First-principles data

Hf2 Nb1 Sb1 [P4/mmm]
functional: PET-OMat-S (machine-learned potential)
elastic constant C44: 58.62 GPa
Poisson's ratio (Hill average): 0.291
longitudinal speed of sound in a polycrystal: 4.250 km/s
transverse speed of sound in a polycrystal: 2.308 km/s
elastic Debye temperature: 278.4 K